Calculated properties

* ordered TlW3Te1.5S1.5 in P-62m, hexagonal: DFT-r2SCAN net magnetic moment μ 0.0 μB per atom